Simulation summary

DFT (r2SCAN) gives Pt<sub>6</sub>Ni<sub>5</sub>P [#71] a formation energy of -0.1 eV/atom.